K2CaP2O7 (P2_1/c) was studied in DFT-r2SCAN, where its elastic constant (C46) equals -5.4 GPa.
Within DFT-r2SCAN, Sr2Pt8P (Amm2) is found to have an elastic constant (C44) of 52.6 GPa, an elastic constant (C55) of 65.7 GPa and an elastic constant (C66) of 74.7 GPa.
Ba8IrPd3 (C222) was studied in DFT-r2SCAN, where its elastic constant (C11) equals 25.0 GPa, its elastic constant (C12) equals 9.5 GPa, its elastic constant (C13) equals 10.9 GPa, its elastic constant (C22) equals 22.1 GPa, its elastic constant (C23) equals 9.7 GPa and its elastic constant (C33) equals 32.5 GPa.
Within DFT-r2SCAN, monoclinic gallium(III) sulfide (Cc) is found to have an elastic constant (C46) of -10.7 GPa.
Ba2OS (Pnma) was studied in r2SCAN+rVV10 (remark: elastically unstable), where its elastic constant (C11) equals 50.5 GPa, its elastic constant (C12) equals 25.2 GPa, its elastic constant (C13) equals 33.3 GPa, its elastic constant (C22) equals 68.3 GPa, its elastic constant (C23) equals 41.1 GPa and its elastic constant (C33) equals 84.4 GPa.
Within r2SCAN+U+rVV10, chromium pentafluoride (CrF5) (P2_1) is found to have an elastic constant (C44) of 11.7 GPa, an elastic constant (C55) of 8.2 GPa, an elastic constant (C66) of 9.2 GPa, an elastic constant (C15) of -3.1 GPa, an elastic constant (C25) of 0.9 GPa and an elastic constant (C35) of -1.1 GPa.
thorium nitride chloride (ThNCl) (P4/nmm) was studied in DFT-r2SCAN, where its elastic constant (C11) equals 184 GPa, its elastic constant (C12) equals 61.6 GPa, its elastic constant (C13) equals 60.6 GPa, its elastic constant (C33) equals 102 GPa, its elastic constant (C44) equals 30.7 GPa and its elastic constant (C66) equals 89.7 GPa.
Ti2Cr4Si5 (Ibam) was studied in DFT-r2SCAN, where its elastic constant (C11) equals 352 GPa, its elastic constant (C12) equals 99.1 GPa, its elastic constant (C13) equals 36.4 GPa, its elastic constant (C22) equals 363 GPa, its elastic constant (C23) equals 50.7 GPa and its elastic constant (C33) equals 358 GPa.
Within r2SCAN+rVV10, BaSr3Zr4Se12 (Pm) is found to have an elastic constant (C46) of 0.2 GPa.
Cu2BeSnTe4 (I-4) was studied in r2SCAN+rVV10, where its elastic constant (C16) equals 0.4 GPa.
Within DFT-r2SCAN, Ni4PdPt3 (P4mm) is found to have an elastic constant (C11) of 362 GPa, an elastic constant (C12) of 140 GPa, an elastic constant (C13) of 187 GPa, an elastic constant (C33) of 273 GPa, an elastic constant (C44) of 126 GPa and an elastic constant (C66) of 80.7 GPa.
MgIr3 (Imm2) was studied in DFT-r2SCAN, where its elastic constant (C44) equals 118 GPa, its elastic constant (C55) equals 141 GPa and its elastic constant (C66) equals 102 GPa.